Computed values

clean α-Al$_{2}$O$_{3}$(0001), surface Al atom (bonded to 3 O, and to Cl of the adsorbate; 0.4 Å above the adsorbate-free surface's top heavy atom; one of 2 alike) beside the adsorbed product of the step HfCl4 → HfCl3* + Cl*, coverage 0.73 per nm² by r2SCAN ΔSCF on r2SCAN+rVV10 geometries (remark: its lab check passed, but had no case like this; its calibration, in a metal, may not carry over; the product may have lower forms) -> core-level Al 2p3/2 binding energy (from the vacuum level of the adsorbate-free surface, calibrated to one measured line) 78.72 eV